Calculated properties

[harmonic transition-state theory on r2SCAN+rVV10//rev-vdW-DF2] the reaction Si3H8* → SiH3SiH2SiH2* + H* on Si-terminated tetragonal MoSi2(112) precovered with 8.1 Cl per nm², 1.24 nm² cell (remark: the same calculation in rev-vdW-DF2 missed its lab check on clean surfaces' barriers; the layer has a lower arrangement that the search missed; the surface itself rearranges; the layer rearranges into a higher form than its reference, and a lower one may exist; may include a further rebuilding of the surface): log10 of the reaction probability per collision from the gas (300 °C, if the layer doesn't block it) = -14.3
[harmonic transition-state theory on rev-vdW-DF2] HCOOH* → CHOH* + O* step on the (211) facet of Ir precovered with 1.6 hfac per nm², 1.82 nm² cell, hfac: hexafluoroacetylacetonate (remark: this method missed its lab check on clean surfaces' barriers; any barrier to entering the layer is left out): log10 of the reaction probability per collision from the gas (300 °C, if the layer doesn't block it) = -0.7
[harmonic transition-state theory on RPBE//rev-vdW-DF2] the reaction CH3CH2I* → CH2CH2I* + H* on Ru(0001) precovered with 1.9 chd per nm², 1.59 nm² cell, chd: 1,3-cyclohexadiene (remark: any barrier to entering the layer is left out; only an estimate, as no saddle converged; may be too fast, as any rise to the separated fragments isn't counted; a reactant or product has no intact minimum; further bonds break past the saddle): log10 of the reaction probability per collision from the gas (300 °C, if the layer doesn't block it) = -14.3
[harmonic transition-state theory on rev-vdW-DF2] surface reaction MoO₂Cl₂_ads → MoOCl₂_ads + O_ads on Mo(321) with 12.6 × 10¹⁴ cm⁻² of preadsorbed NH, slab area 1.11 × 10⁻¹⁴ cm² per cell (remark: this method missed its lab check on clean surfaces' barriers; the barrier may be far too high, as the path may not begin at the reactant's lowest pose; the layer rearranges into a higher form than its reference, and a lower one may exist; the barrier may be far too high, as the top wasn't joined to the reactant; no saddle, as the path falls straight to the products; may be too fast, as any rise to the separated fragments isn't counted): log10 of the reaction probability per collision from the gas (300 °C, if the layer doesn't block it) = 0.0
[harmonic transition-state theory on rev-vdW-DF2] (CH₃)₂NNH₂* dissociation into N(CH₃)₂* and NH₂* on Rh(111) with 3.0 preadsorbed CH₂CHCH₂ per nm², slab area 1.01 × 10⁻¹⁴ cm² per cell (remark: this method missed its lab check on clean surfaces' barriers; any barrier to entering the layer is left out; may be too fast, as any rise to the separated fragments isn't counted): log10 of the reaction probability per collision from the gas (300 °C, if the layer doesn't block it) = -0.3
[harmonic transition-state theory on rev-vdW-DF2] reaction Ni(dmap)2* → Ni(dmap)* + dmap* on Al/Ni-terminated NiAl(110) precovered with 11.0 H per nm², 1.64 nm² cell, dmap: 1-dimethylamino-2-propoxide (remark: this method missed its lab check on clean surfaces' barriers; the barrier may be far too high, as the path may not begin at the reactant's lowest pose; the saddle has no imaginary mode on a rigid slab; the surface itself rearranges; a lower path may have been missed; any barrier to entering the layer is left out; DFT didn't follow the whole path; may be too fast, as any rise to the separated fragments isn't counted): log10 of the reaction probability per collision from the gas (300 °C, if the layer doesn't block it) = 0.0